First-principles data

| crystal | symmetry | system | method | remark | result |
|---|---|---|---|---|---|
| La2PdZn4Ga3 | P-4m2 | neutral Pd-on-Zn antisite (site 3 of 3), 30-atom cell, from the pure elements | r²SCAN | - | formation energy -0.34 eV |
| BSe | Fmm2 | sheet, 1 layer | HSE06+D3 | - | cleavage energy 0.21 J/m2 |
| La2Ga2Sn | P4/mbm, tetragonal | Va_Sn[0] center, periodic cell with 30 atoms | r²SCAN | - | density of states within about 0.4 eV of the Fermi level 0.642 states/eV per atom |
| MgIn12Sn3 | P4/mmm, tetragonal | Va_Sn[0] center (site 1 of 2), vs. pure elements, 32 atoms/cell | r²SCAN | doubtful: it includes the strain energy of another functional's geometry | formation energy -0.04 eV |